Simulation summary

We ran r2SCAN on Sb47Se53 glass (remark: a learned potential made the glass) and found that its static dielectric constant is 27.1. We ran r2SCAN on (SiO2)0.857(B2O3)0.143 glass (remark: a learned potential made the glass) and found that its static dielectric constant is 3.63.